Computed values

Task: estimate the r2SCAN result for monoclinic aluminum fluoride oxide (P2_1/c, no. 14).
Answer: energy separation between the two highest valence bands 0.23 eV

Task: estimate the r2SCAN+rVV10 result for Rb2GeTeS2 (C2/m).
Answer: Vzz at the Ge nucleus -9.21 ×10²¹ V/m², Ge-site field-gradient asymmetry parameter 0.70, Ge NQCC (absolute value) 43.6 MHz, highest ν_NQR(Ge) 6.97 MHz, Vzz at the Te nucleus 68.2 ×10²¹ V/m² and Te-site field-gradient asymmetry parameter 0.02